Relaxed structures from a DFT study of Ag on Si's site at the Frank partial of interstitial type in Si (Fd-3m)

They can include metastable forms and reference structures, such as a clean host or a free molecule. Learned potentials proposed many of the starting structures, and made any amorphous part.

The defect in the dipole's cell (AgSi623, charge -1), relaxed in r2SCAN:
624
Lattice="20.0514 -20.3168 -0.0005 20.2121 20.3168 -0.0013 0 0 15.3992" pbc="T T T"
Si 25.358 -12.39 0.021
Si 18.657 -9.751 0.023
Si 14.123 -9.156 0.01
Si 20.904 -9.004 0.04
Si 14.137 -6.767 0.047
Si 25.586 6.774 0.029
Si 18.8 9.025 0.035
Si 25.592 9.17 -0.002
Si 21.051 9.771 0.014
Si 14.334 12.404 0.015
Si 25.377 -10.045 0.055
Si 27.662 -9.512 0.094
Si 27.663 -7.127 0.106
Si 20.931 -6.653 0.075
Si 29.924 -6.533 0.113
Si 23.21 -5.964 0.091
Si 16.372 -5.894 0.069
Si 29.943 -4.125 0.144
Si 23.26 -3.588 0.123
Si 16.384 -3.514 0.117
Si 25.551 -2.882 0.143
Si 11.797 -2.811 0.123
Si 18.663 -2.735 0.123
Si 21.052 2.751 0.117
Si 27.962 2.827 0.095
Si 23.337 3.524 0.1
Si 16.456 3.606 0.134
Si 23.346 5.906 0.057
Si 16.5 5.982 0.095
Si 9.777 6.562 0.129
Si 18.78 6.673 0.073
Si 12.041 7.146 0.114
Si 12.039 9.529 0.094
Si 14.323 10.06 0.054
Si 25.597 -0.465 0.23
Si 18.717 -0.363 0.185
Si 20.995 0.378 0.178
Si 14.167 2.896 0.165
Si 9.755 4.164 0.177
Si 14.172 0.475 0.278
Si 11.91 -0.293 0.429
Si 27.881 0.329 0.365
Si 8.291 -1.337 1.479
Si 31.451 1.397 1.526
Si 6.002 -1.137 1.604
Si 33.75 -1.077 1.654
Si 5.935 1.125 1.662
Si 33.732 1.191 1.695
Si 3.823 1.955 1.748
Si 37.774 1.988 1.745
Si 22.069 18.352 1.736
Si 19.712 -19.141 1.766
Si 6.382 -4.77 1.843
Si 8.5 -3.634 1.844
Si 35.847 -1.931 1.753
Si 22.121 16.01 1.836
Si 19.92 19.164 1.753
Si 24.113 -16.063 1.876
Si 17.561 -15.988 1.855
Si 19.755 -15.202 1.869
Si 26.441 -13.252 1.945
Si 13.091 -13.194 1.881
Si 19.756 -12.87 1.906
Si 15.272 -12.222 1.899
Si 21.99 -12.143 1.924
Si 15.279 -9.866 1.933
Si 10.815 -9.571 1.897
Si 10.857 -7.193 1.893
Si 33.335 -4.728 1.9
Si 35.625 -4.231 1.874
Si 31.213 3.682 1.854
Si 6.358 4.738 1.902
Si 33.328 4.802 1.857
Si 28.87 7.192 1.871
Si 22.202 9.029 1.941
Si 28.902 9.577 1.885
Si 24.432 9.882 1.92
Si 17.699 12.17 1.909
Si 24.433 12.241 1.886
Si 19.936 12.889 1.895
Si 26.616 13.22 1.867
Si 13.254 13.263 1.941
Si 19.925 15.221 1.852
Si 28.742 -10.437 2.023
Si 22.014 -9.807 1.962
Si 24.289 -9.18 1.982
Si 17.507 -9.012 1.951
Si 31.001 -7.482 2.024
Si 24.313 -6.816 2.013
Si 17.524 -6.651 1.989
Si 26.593 -6.197 2.035
Si 12.978 -6.028 1.975
Si 19.787 -5.877 2.003
Si 12.966 -3.592 2.038
Si 19.822 -3.513 2.041
Si 15.227 -2.733 2.049
Si 24.5 2.748 2.029
Si 19.894 3.53 2.038
Si 26.767 3.604 2.009
Si 19.925 5.895 1.999
Si 26.743 6.04 1.96
Si 13.11 6.209 2.042
Si 22.191 6.665 1.978
Si 15.391 6.829 2.017
Si 8.694 7.498 2.038
Si 15.412 9.193 1.98
Si 17.685 9.83 1.953
Si 10.955 10.452 2.021
Si 26.634 -3.789 2.064
Si 28.91 -3.14 2.111
Si 22.113 -2.784 2.051
Si 22.158 -0.407 2.097
Si 17.573 0.424 2.116
Si 24.439 0.351 2.129
Si 17.603 2.8 2.06
Si 10.791 3.157 2.136
Si 13.071 3.801 2.08
Si 15.305 -0.338 2.174
Si 28.84 -0.702 2.39
Si 10.867 0.719 2.43
Si 8.811 -0.064 3.341
Si 30.869 0.087 3.335
Si 5.022 -1.928 3.551
Si 32.539 -1.58 3.558
Si 7.129 1.596 3.587
Si 20.734 -18.344 3.697
Si 2.865 -1.159 3.654
Si 36.842 -1.134 3.681
Si 2.822 1.155 3.675
Si 36.813 1.18 3.686
Si 34.663 1.945 3.654
Si 18.924 18.358 3.691
Si 20.828 -16.001 3.788
Si 23.045 -15.266 3.806
Si 16.468 -15.222 3.786
Si 23.078 -12.951 3.846
Si 16.434 -12.901 3.821
Si 18.646 -12.096 3.835
Si 11.959 -10.227 3.827
Si 9.708 -6.542 3.809
Si 5.177 -4.218 3.758
Si 9.724 -4.151 3.793
Si 32.249 -3.865 3.815
Si 7.44 3.879 3.823
Si 29.976 4.174 3.794
Si 34.514 4.238 3.779
Si 29.997 6.562 3.808
Si 32.13 7.727 3.808
Si 25.589 9.174 3.85
Si 27.753 10.238 3.813
Si 21.05 12.112 3.823
Si 27.788 12.606 3.796
Si 23.264 12.918 3.807
Si 16.614 12.964 3.84
Si 23.22 15.24 3.766
Si 16.64 15.278 3.799
Si 18.856 16.015 3.779
Si 25.357 -12.394 3.871
Si 25.374 -10.05 3.905
Si 18.652 -9.756 3.873
Si 27.658 -9.52 3.945
Si 14.12 -9.16 3.86
Si 20.9 -9.008 3.889
Si 14.136 -6.769 3.896
Si 20.925 -6.657 3.925
Si 23.204 -5.969 3.941
Si 16.37 -5.896 3.917
Si 23.333 3.527 3.949
Si 23.343 5.909 3.907
Si 16.501 5.981 3.944
Si 18.781 6.673 3.921
Si 25.58 6.781 3.883
Si 18.801 9.027 3.882
Si 12.038 9.526 3.942
Si 21.052 9.77 3.863
Si 14.323 10.056 3.904
Si 14.336 12.4 3.866
Si 27.655 -7.138 3.956
Si 29.919 -6.554 3.965
Si 29.937 -4.156 4.003
Si 23.248 -3.593 3.976
Si 16.384 -3.515 3.965
Si 25.534 -2.885 3.996
Si 11.796 -2.812 3.973
Si 18.664 -2.736 3.969
Si 18.721 -0.363 4.027
Si 21.001 0.379 4.015
Si 21.05 2.753 3.965
Si 27.908 2.828 3.96
Si 14.168 2.896 4.013
Si 16.456 3.605 3.983
Si 9.754 4.162 4.026
Si 9.776 6.56 3.978
Si 12.04 7.143 3.963
Si 25.531 -0.462 4.1
Si 14.171 0.474 4.126
Si 27.789 0.307 4.238
Si 11.909 -0.294 4.277
Si 8.287 -1.337 5.327
Si 31.378 1.353 5.328
Si 5.999 -1.137 5.454
Si 33.724 -1.116 5.502
Si 5.924 1.125 5.52
Si 33.66 1.146 5.525
Si 19.735 -19.145 5.631
Si 35.835 -1.94 5.6
Si 3.809 1.952 5.611
Si 37.803 1.983 5.625
Si 22.079 18.349 5.593
Si 19.932 19.16 5.615
Si 24.112 -16.067 5.728
Si 17.559 -15.992 5.705
Si 19.754 -15.204 5.718
Si 13.083 -13.205 5.732
Si 15.266 -12.229 5.749
Si 10.857 -7.197 5.745
Si 6.381 -4.772 5.694
Si 33.325 -4.73 5.745
Si 35.62 -4.241 5.721
Si 8.498 -3.633 5.693
Si 31.193 3.65 5.698
Si 33.309 4.787 5.709
Si 28.85 7.21 5.744
Si 28.893 9.588 5.746
Si 24.432 12.243 5.738
Si 19.94 12.884 5.747
Si 26.617 13.216 5.719
Si 19.933 15.216 5.707
Si 22.127 16.007 5.688
Si 26.439 -13.256 5.795
Si 19.753 -12.873 5.757
Si 21.987 -12.147 5.774
Si 15.274 -9.872 5.783
Si 22.01 -9.812 5.811
Si 10.815 -9.578 5.754
Si 24.284 -9.186 5.831
Si 17.502 -9.018 5.801
Si 17.518 -6.656 5.839
Si 12.978 -6.031 5.825
Si 6.357 4.735 5.752
Si 26.729 6.043 5.818
Si 22.192 6.666 5.832
Si 22.201 9.03 5.793
Si 15.412 9.189 5.83
Si 17.688 9.821 5.807
Si 24.432 9.884 5.774
Si 17.705 12.157 5.767
Si 13.25 13.26 5.788
Si 28.739 -10.445 5.873
Si 30.999 -7.498 5.874
Si 24.305 -6.823 5.863
Si 26.585 -6.206 5.883
Si 19.78 -5.882 5.853
Si 26.62 -3.8 5.912
Si 12.966 -3.594 5.887
Si 19.812 -3.518 5.891
Si 22.098 -2.789 5.902
Si 15.228 -2.735 5.897
Si 24.477 2.747 5.888
Si 17.603 2.8 5.91
Si 19.894 3.532 5.889
Si 26.739 3.603 5.879
Si 13.071 3.801 5.929
Si 19.925 5.898 5.851
Si 13.11 6.208 5.891
Si 15.392 6.826 5.866
Si 8.692 7.493 5.888
Si 10.955 10.441 5.87
Si 28.897 -3.155 5.958
Si 22.122 -0.411 5.953
Si 15.305 -0.339 6.02
Si 24.385 0.349 5.993
Si 17.573 0.423 5.96
Si 10.791 3.156 5.986
Si 28.808 -0.716 6.238
Si 10.871 0.718 6.278
Si 8.816 -0.066 7.188
Si 30.842 0.079 7.179
Si 5.026 -1.927 7.404
Si 32.513 -1.591 7.411
Si 7.139 1.595 7.432
Si 2.87 -1.159 7.51
Si 36.825 -1.14 7.53
Si 2.804 1.155 7.544
Si 36.774 1.174 7.533
Si 34.616 1.934 7.476
Si 18.913 18.358 7.542
Si 20.708 -18.348 7.58
Si 20.823 -16.005 7.64
Si 16.462 -15.23 7.634
Si 5.177 -4.218 7.61
Si 9.723 -4.148 7.641
Si 29.973 4.157 7.648
Si 34.506 4.229 7.627
Si 23.22 15.241 7.622
Si 16.639 15.276 7.647
Si 18.854 16.014 7.627
Si 23.041 -15.27 7.655
Si 23.073 -12.956 7.696
Si 16.428 -12.908 7.671
Si 25.352 -12.399 7.721
Si 18.641 -12.103 7.685
Si 11.962 -10.24 7.682
Si 18.647 -9.762 7.722
Si 14.119 -9.166 7.713
Si 20.894 -9.015 7.739
Si 14.134 -6.773 7.747
Si 9.707 -6.538 7.658
Si 32.236 -3.876 7.665
Si 7.441 3.879 7.673
Si 29.999 6.549 7.66
Si 25.581 6.78 7.746
Si 32.135 7.707 7.669
Si 18.8 9.026 7.739
Si 25.588 9.173 7.704
Si 21.052 9.77 7.716
Si 27.751 10.239 7.677
Si 21.05 12.111 7.677
Si 14.335 12.398 7.713
Si 27.788 12.607 7.652
Si 23.264 12.919 7.66
Si 16.613 12.963 7.69
Si 25.368 -10.057 7.754
Si 27.653 -9.529 7.794
Si 27.648 -7.15 7.804
Si 20.918 -6.664 7.775
Si 29.913 -6.57 7.81
Si 23.195 -5.978 7.79
Si 16.368 -5.899 7.768
Si 29.924 -4.18 7.844
Si 23.235 -3.602 7.824
Si 16.381 -3.518 7.816
Si 25.518 -2.899 7.844
Si 11.797 -2.811 7.822
Si 18.659 -2.738 7.821
Si 21.045 2.752 7.819
Si 27.896 2.818 7.818
Si 23.328 3.527 7.812
Si 16.457 3.605 7.834
Si 23.342 5.909 7.763
Si 16.5 5.981 7.795
Si 9.776 6.559 7.828
Si 18.78 6.673 7.775
Si 12.041 7.142 7.813
Si 12.039 9.523 7.793
Si 14.323 10.055 7.752
Si 25.495 -0.476 7.941
Si 18.705 -0.365 7.879
Si 20.976 0.378 7.87
Si 14.168 2.897 7.863
Si 9.755 4.162 7.876
Si 14.175 0.475 7.976
Si 11.913 -0.293 8.127
Si 27.742 0.288 8.074
Si 8.294 -1.337 9.177
Si 31.343 1.333 9.178
Si 6.006 -1.137 9.305
Si 33.703 -1.11 9.341
Si 5.941 1.125 9.364
Si 33.633 1.153 9.384
Si 22.071 18.354 9.442
Si 19.657 -19.142 9.502
Si 6.383 -4.769 9.544
Si 8.501 -3.633 9.543
Si 35.818 -1.935 9.453
Si 3.829 1.953 9.455
Si 37.696 1.974 9.514
Si 22.12 16.011 9.54
Si 19.921 19.164 9.464
Si 24.112 -16.064 9.578
Si 17.546 -16.001 9.557
Si 19.744 -15.213 9.567
Si 26.44 -13.254 9.645
Si 13.092 -13.233 9.594
Si 19.745 -12.881 9.607
Si 15.264 -12.238 9.601
Si 21.98 -12.155 9.624
Si 15.274 -9.878 9.635
Si 10.814 -9.571 9.6
Si 10.857 -7.193 9.591
Si 33.328 -4.735 9.588
Si 35.618 -4.238 9.566
Si 31.195 3.634 9.551
Si 6.357 4.737 9.602
Si 33.324 4.747 9.579
Si 28.869 7.189 9.609
Si 22.201 9.029 9.645
Si 28.901 9.574 9.602
Si 24.43 9.884 9.626
Si 17.698 12.17 9.626
Si 24.432 12.243 9.589
Si 19.937 12.887 9.598
Si 26.615 13.221 9.57
Si 13.25 13.257 9.635
Si 19.925 15.219 9.56
Si 28.739 -10.443 9.724
Si 22.002 -9.821 9.661
Si 24.276 -9.197 9.681
Si 17.501 -9.022 9.652
Si 30.999 -7.496 9.724
Si 24.293 -6.838 9.712
Si 17.518 -6.659 9.689
Si 26.569 -6.229 9.731
Si 12.978 -6.028 9.675
Si 19.779 -5.885 9.704
Si 12.966 -3.592 9.736
Si 19.811 -3.521 9.742
Si 15.228 -2.733 9.748
Si 24.489 2.741 9.741
Si 19.892 3.53 9.742
Si 19.924 5.895 9.703
Si 26.744 6.031 9.673
Si 13.11 6.209 9.743
Si 22.189 6.666 9.685
Si 15.392 6.828 9.716
Si 8.693 7.495 9.738
Si 15.411 9.192 9.681
Si 17.684 9.83 9.662
Si 10.955 10.443 9.721
Si 26.593 -3.833 9.757
Si 28.86 -3.201 9.788
Si 22.097 -2.792 9.755
Si 22.107 -0.413 9.8
Si 24.362 0.345 9.833
Si 17.573 0.423 9.818
Si 17.601 2.8 9.762
Si 10.792 3.157 9.836
Si 26.764 3.591 9.759
Si 13.072 3.801 9.78
Si 15.305 -0.338 9.874
Si 28.735 -0.787 10.028
Si 10.873 0.719 10.129
Si 8.82 -0.066 11.039
Si 30.753 -0.045 10.953
Si 5.026 -1.927 11.251
Si 32.5 -1.6 11.252
Si 7.143 1.596 11.283
Si 20.728 -18.345 11.401
Si 2.87 -1.158 11.355
Si 36.83 -1.127 11.372
Si 2.819 1.155 11.375
Si 36.62 1.175 11.429
Si 18.912 18.361 11.392
Si 20.822 -16.003 11.488
Si 16.442 -15.26 11.485
Si 23.04 -15.266 11.505
Si 23.075 -12.952 11.546
Si 16.419 -12.929 11.523
Si 18.631 -12.114 11.535
Si 11.969 -10.219 11.523
Si 9.709 -6.54 11.507
Si 5.177 -4.216 11.459
Si 9.725 -4.149 11.491
Si 32.247 -3.882 11.506
Si 34.383 1.806 11.478
Si 7.442 3.88 11.523
Si 30.046 4.144 11.542
Si 34.5 4.141 11.507
Si 30.045 6.541 11.523
Si 32.145 7.742 11.511
Si 27.751 10.243 11.521
Si 21.049 12.113 11.527
Si 27.789 12.609 11.498
Si 23.263 12.92 11.509
Si 16.605 12.987 11.549
Si 23.22 15.242 11.468
Si 16.62 15.309 11.514
Si 18.845 16.02 11.479
Si 25.355 -12.395 11.571
Si 25.372 -10.052 11.604
Si 18.644 -9.769 11.573
Si 27.656 -9.522 11.645
Si 14.125 -9.153 11.561
Si 20.891 -9.02 11.589
Si 14.139 -6.764 11.596
Si 20.916 -6.669 11.626
Si 23.192 -5.985 11.641
Si 16.372 -5.893 11.618
Si 23.345 5.906 11.611
Si 16.499 5.982 11.645
Si 18.779 6.672 11.624
Si 25.583 6.777 11.59
Si 18.8 9.025 11.587
Si 25.591 9.171 11.553
Si 12.038 9.528 11.645
Si 21.05 9.772 11.566
Si 14.323 10.059 11.603
Si 14.334 12.403 11.565
Si 27.653 -7.141 11.655
Si 29.917 -6.558 11.661
Si 29.934 -4.162 11.685
Si 23.233 -3.613 11.678
Si 16.384 -3.514 11.666
Si 25.512 -2.914 11.692
Si 11.798 -2.811 11.672
Si 18.663 -2.735 11.673
Si 18.715 -0.364 11.736
Si 20.991 0.378 11.731
Si 21.049 2.751 11.67
Si 27.974 2.772 11.685
Si 14.168 2.897 11.714
Si 23.332 3.523 11.658
Si 16.456 3.606 11.685
Si 9.756 4.164 11.726
Si 9.777 6.561 11.678
Si 12.042 7.145 11.664
Si 25.462 -0.505 11.769
Si 14.174 0.475 11.828
Si 27.692 0.281 11.871
Si 11.912 -0.293 11.978
Si 30.392 1.301 12.865
Si 8.292 -1.338 13.027
Si 33.659 -0.923 13.132
Si 6.004 -1.136 13.153
Si 5.938 1.125 13.212
Si 19.699 -19.142 13.314
Si 35.762 -1.829 13.286
Si 3.825 1.954 13.299
Si 37.754 1.972 13.306
Si 22.075 18.352 13.289
Si 19.929 19.165 13.308
Si 24.112 -16.063 13.426
Si 17.552 -16 13.405
Si 19.746 -15.206 13.417
Si 13.122 -13.149 13.428
Si 15.289 -12.195 13.45
Si 10.816 -9.572 13.447
Si 10.859 -7.194 13.442
Si 6.383 -4.769 13.393
Si 33.314 -4.729 13.443
Si 35.582 -4.158 13.417
Si 8.5 -3.634 13.393
Ag 32.867 1.392 13.397
Si 31.368 3.56 13.404
Si 33.37 4.861 13.417
Si 28.866 7.203 13.435
Si 28.901 9.582 13.442
Si 24.433 12.243 13.437
Si 19.936 12.889 13.447
Si 26.616 13.221 13.418
Si 19.926 15.222 13.406
Si 22.122 16.009 13.388
Si 26.441 -13.253 13.495
Si 19.752 -12.874 13.456
Si 21.987 -12.143 13.473
Si 15.292 -9.848 13.482
Si 22.014 -9.807 13.511
Si 24.292 -9.176 13.531
Si 17.514 -9.002 13.501
Si 17.527 -6.645 13.539
Si 12.979 -6.027 13.524
Si 6.358 4.738 13.451
Si 26.75 6.024 13.508
Si 22.19 6.666 13.531
Si 22.201 9.029 13.493
Si 15.411 9.193 13.53
Si 17.685 9.827 13.508
Si 24.431 9.885 13.472
Si 17.7 12.165 13.467
Si 13.251 13.263 13.488
Si 28.741 -10.439 13.574
Si 30.999 -7.486 13.576
Si 24.319 -6.809 13.562
Si 26.604 -6.182 13.582
Si 19.786 -5.876 13.554
Si 26.655 -3.766 13.607
Si 12.967 -3.592 13.587
Si 19.818 -3.513 13.593
Si 28.947 -3.098 13.631
Si 22.104 -2.787 13.606
Si 15.228 -2.733 13.599
Si 24.501 2.737 13.582
Si 17.602 2.8 13.612
Si 19.893 3.53 13.591
Si 26.77 3.58 13.568
Si 13.071 3.802 13.63
Si 19.924 5.895 13.551
Si 13.109 6.21 13.592
Si 15.391 6.829 13.567
Si 8.694 7.497 13.588
Si 10.955 10.45 13.572
Si 22.138 -0.411 13.663
Si 15.305 -0.338 13.725
Si 24.409 0.339 13.699
Si 17.573 0.424 13.668
Si 10.791 3.157 13.686
Si 28.921 -0.6 13.841
Si 10.871 0.719 13.979
Si 8.817 -0.066 14.889
Si 31.093 0.187 14.879
Si 5.025 -1.927 15.1
Si 32.62 -1.597 15.089
Si 7.14 1.596 15.132
Si 34.548 1.935 15.115
Si 20.728 -18.343 15.242
Si 2.87 -1.158 15.204
Si 36.818 -1.107 15.219
Si 2.818 1.156 15.221
Si 36.719 1.205 15.22
Si 18.899 18.368 15.228
Si 20.825 -16.001 15.336
Si 16.469 -15.218 15.339
Si 5.177 -4.217 15.308
Si 9.725 -4.149 15.341
Si 30.048 4.136 15.296
Si 34.527 4.226 15.332
Si 30.03 6.53 15.333
Si 27.788 12.609 15.347
Si 23.22 15.242 15.317
Si 16.62 15.311 15.33
Si 18.845 16.025 15.323
Si 23.043 -15.264 15.354
Si 16.439 -12.897 15.37
Si 23.078 -12.949 15.395
Si 18.648 -12.091 15.385
Si 11.964 -10.225 15.375
Si 9.709 -6.539 15.356
Si 32.26 -3.867 15.371
Si 7.441 3.88 15.373
Si 32.141 7.732 15.351
Si 27.751 10.243 15.365
Si 21.05 12.113 15.374
Si 23.263 12.919 15.357
Si 16.605 12.988 15.379
